| Crystal | Space group | Case | Functional | Remark | Mean in-plane stress, positive in tension [GPa] |
|---|---|---|---|---|---|
| Ga4CoSc5 | P4/mmm | -3% (001) biaxial strain | PBEsol | - | -2.244 |
| AlCu4 | P213 | +2% (001) biaxial strain | PBEsol | - | 3.075 |
| Li4OBr2 | I4/mmm | -1% biaxial strain in the (110) plane | r2SCAN | - | -0.742 |
| C4H16B5NO11 | P1 | +1.5% equibiaxial strain in (001), other strain components zero | r²SCAN+rVV10 | doubtful: the cell isn't fully relaxed | 0.656 |
| calcium ferrite-type Al2CaO4 | Pnma | +3% equibiaxial strain in (001), other strain components zero | r2SCAN | - | 12.58 |
| TiWO4 | I41md | +2.4% (001) biaxial strain | r2SCAN | - | 8.691 |
| Y2Pt2In | P4/mbm | -1.5% biaxial strain in the (001) plane | r²SCAN+SOC | - | -1.969 |
| AuAgS4 | P2/c | +3% biaxial strain in the (001) plane, other dimensions held | PBEsol | - | 2.642 |
| stannite CdCu2GeSe4 | - | +1% (001) biaxial strain | PBEsol | doubtful | 0.702 |
| Ga2AlCu4BS8 | C2 | -1.5% equibiaxial strain in (001), other strain components zero | PBEsol | - | -3.601 |
| Mo3WSe3Te5 | P3m1 | +3% equibiaxial strain in (0001), other strain components zero | rev-vdW-DF2 | - | 4.634 |
| Zr2N2O | C2/m | +3% (100) biaxial strain | r2SCAN | - | 7.558 |